Calculated properties

| Crystal | Symmetry | Functional | Result |
|---|---|---|---|
| LuSbO4 | P4/nbm | MACE-MPA-0 (machine-learned potential) | highest phonon frequency at q = 0 for the cell used in the calculation 705.5 cm^-1 |
| ScInGaAlAs4 | Pm | SevenNet-l3i5 (machine-learned potential) | highest phonon frequency at q = 0 for the cell used in the calculation 310.0 cm^-1; energy of mixing ΔE_mix (reference states: In2GaAlAs4 and Sc2GaAlAs4, both in space group Amm2) -16.71 meV/atom |
| CdN6 | C2 | PET-OMAD-S (machine-learned potential) | highest phonon frequency at q = 0 for the cell used in the calculation 2208 cm^-1 |
| Cs3Ag2Cl3I2 | I4/mmm | PET-OMat-S (machine-learned potential) | highest phonon frequency at q = 0 for the cell used in the calculation 216.2 cm^-1 |
| ZrSc3Co8Al4 | Pm-3m | PBEsol | highest phonon frequency at q = 0 for the cell used in the calculation 351.9 cm^-1; highest spin magnetic moment among all atomic sites 0.206 μ_B; energy of mixing ΔE_mix (reference states: ZrCo2Al and ScCo2Al, both in space group Pm-3m) 5.674 meV/atom; Voigt-Reuss-Hill Poisson ratio ν_VRH 0.302; polycrystalline longitudinal sound velocity 6.331 km/s; speed of sound (shear waves, polycrystal) 3.371 km/s |
| CaAgP | P-62m | r2SCAN | highest phonon frequency at q = 0 for the cell used in the calculation 268.9 cm^-1 |
| ordered Mo0.75W0.25Pt | Fmm2 | EAM (force field) | highest phonon frequency at q = 0 for the cell used in the calculation 191.7 cm^-1; energy of mixing ΔE_mix (reference states: MoPt and WPt, both in space group Pmma) -2.137 meV/atom |
| KAg3ZrSe2S2 | Cmm2 | MACE-MPA-0+D3(BJ) (machine-learned potential) | highest phonon frequency at q = 0 for the cell used in the calculation 378.2 cm^-1; energy of mixing ΔE_mix (reference states: KAg3ZrSe4 and KAg3ZrS4, both in space group P-43m) -26.29 meV/atom |
| Sr4Pd4Au4As4BiSb3 | I4mm | SevenNet-0 (machine-learned potential) | highest phonon frequency at q = 0 for the cell used in the calculation 175.3 cm^-1; energy of mixing ΔE_mix (reference states: SrPdAuAsSb and SrPdAuAsBi, both in space group P4/nmm) -4.368 meV/atom |
| BiSbTe2O7 | C2 | PBEsol | highest phonon frequency at q = 0 for the cell used in the calculation 687.2 cm^-1 |
| AgGaSeSO8 | Cm | PBEsol | highest phonon frequency at q = 0 for the cell used in the calculation 1175 cm^-1 |
| Hf4Ta3MoNb4 | I4mm | PET-OMat-S (machine-learned potential) | highest phonon frequency at q = 0 for the cell used in the calculation 190.3 cm^-1; energy of mixing ΔE_mix (reference states: HfTaNb and HfMoNb, both in space group P4/nmm) 11.68 meV/atom |
| TlInAl2Po4 | I422 | r2SCAN | highest phonon frequency at q = 0 for the cell used in the calculation 304.3 cm^-1 |
| KTlInF7 | Amm2 | PBEsol | highest phonon frequency at q = 0 for the cell used in the calculation 517.9 cm^-1 |
| ScU3Re8 | P3m1 | MACE-MPA-0 (machine-learned potential) | highest phonon frequency at q = 0 for the cell used in the calculation 240.7 cm^-1 |
| ordered SnTe0.25Se0.75 | Pm-3m | r2SCAN | highest phonon frequency at q = 0 for the cell used in the calculation 96.60 cm^-1 |